{"compound": "orthorhombic Fe2PtPd3Ni2", "space_group": "Amm2", "method": "DFT-PBEsol", "D(E) averaged from about 0.2 eV below to about 0.2 eV above E_F [states/eV per atom]": 0.830, "DOS spin polarization near E_F [%]": -60.64, "maximum atom-resolved spin moment [μ_B]": 3.100}
{"compound": "tetragonal Sr2TiMnO6", "space_group": "P4/mmm", "system": "at p = 4 GPa", "method": "DFT-PBE", "remark": "not the ground state", "maximum atom-resolved spin moment [μ_B]": 2.596}
{"compound": "orthorhombic Ta3VO10", "space_group": "Amm2", "method": "r2SCAN+rVV10", "E_f [eV per atom]": -2.82}
{"compound": "monoclinic Co3NiCu4", "space_group": "C2", "system": "-0.5% (100) biaxial strain", "method": "DFT-PBEsol", "D(E) averaged from about 0.2 eV below to about 0.2 eV above E_F [states/eV per atom]": 1.038, "DOS spin polarization near E_F [%]": -68.10, "maximum atom-resolved spin moment [μ_B]": 1.565, "energy difference ΔE with respect to the unstrained lattice [meV/atom]": 0.741, "⟨σ_∥⟩ (tension positive) [GPa]": -2.087}
{"compound": "orthorhombic RuB4 (ruthenium tetraboride)", "space_group": "Pnnm", "method": "DFT (LDA)", "average volume per atom [Å^3/atom]": 7.9}
{"compound": "orthorhombic Zr3SnO8", "space_group": "Immm", "method": "r2SCAN+D3(BJ)", "theoretical lowest direct bandgap [eV]": 3.252}
{"compound": "monoclinic ScInN2", "space_group": "C2/m", "system": "+3% (001) biaxial strain", "method": "DFT-r2SCAN", "directionally averaged hole effective mass (harmonic mean) [m_0]": 0.654, "energy difference ΔE with respect to the unstrained lattice [meV/atom]": 20.37, "⟨σ_∥⟩ (tension positive) [GPa]": 8.687}
{"compound": "antifluorite Rb2S", "space_group": "Fm-3m", "system": "-1% biaxial strain in the (001) plane", "method": "DFT-PBE", "remark": "without LO-TO splitting", "highest-frequency Γ mode without LO–TO splitting [1/cm]": 142}